Simulation summary

crystal; space group; case; theory; remark; result
UAsS; #129; neutral V_As center, 24-atom cell, from the pure elements; DFT-r2SCAN; -; formation energy E_f 1.4 eV
Rb2LiRhH6; #164; -; TASK; -; "calculated max. energy gap near E_F 4.474 eV; calculated HOMO-LUMO gap 4.474 eV"
Ca3YPt4; #139; neutral Ca_Y center, 32-atom cell; DFT-HSE06; -; mean density of states in a window of roughly ±0.4 eV centred on E_F 0.217 states/eV per atom
Y4Sc3GaC4O4; #6; -; SevenNet-0 (machine-learned potential); -; E_f -1.7 eV atom⁻¹
Fe7PtNi6; #123; Co_Fe center (site 1 of 4), 7.14% Co; DFT-PBEsol; -; "cell parameter a 2.523 Å; lattice parameter c 24.63 Å; average distance from the dopant site to its 12 nearest neighbors 2.545 Å; relative change in volume per atom -0.230 %"
Sr6RhGa2; P31m; In substituting for Ga, 1 in 6; DFT-r2SCAN; -; mean density of states in a window of roughly ±0.4 eV centred on E_F 0.677 states/eV per atom
K3NaCu2As2; #6; Mg_Na center, 1 in 4; DFT (LDA); doubtful: it includes the strain energy of another functional's geometry; substitution energy 0.7 eV
Hf8C5N3; R-3m; neutral C vacancy (site 2 of 3), 32-atom cell; DFT-r2SCAN; -; "mean outward NN displacement Δr around the defect 0.049 Å; greatest distance moved by any host atom 0.050 Å"
ZrCu3; #12; -; DFT-HSE06; -; mean density of states in a window of roughly ±0.4 eV centred on E_F 0.666 states/eV per atom
HfWS4; #4; -; DFT (LDA); -; calculated electronic band gap 0.0 eV
CoAl2; P4/mmm; neutral Al interstitial, 24-atom cell; r2SCAN+rVV10; -; mean density of states in a window of roughly ±0.4 eV centred on E_F 0.460 states/eV per atom
Cs5H4Br; #12; -; DFT-HSE06; -; calculated electronic band gap 3.8 eV